{"compound": "amorphous HfO2 with 6.7 OH per nm²", "system": "surface Hf atom (bonded to 6 O, and to F of the adsorbate; 3.3 Å below the adsorbate-free surface's top heavy atom) beside intact adsorbed CH3F, coverage 0.84 per nm²", "method": "r²SCAN+rVV10", "remark": "one small patch, and a learned potential made the glass", "d_min(Hf–O) [Å]": 1.98, "max. Hf-O bond distance [Å]": 2.24, "d(Hf–F_ads) [Å]": 2.42}